DFT results

[PBEsol ΔSCF on r2SCAN+rVV10 geometries] pristine copper (111) substrate, surface Cu atom (bonded to 9 Cu, and to O of the adsorbate; 0.1 Å above the adsorbate-free surface's top heavy atom) beside intact adsorbed Si(OEt)4, surface concentration Γ = 0.67 nm⁻² (remark: its lab check passed, but had no case like this): Cu 2p3/2 core-level binding energy (CLBE, Fermi-level reference, aligned to one measured peak) = 932.49 eV, Cu 2p3/2 CLS relative to the substrate component = -0.32 eV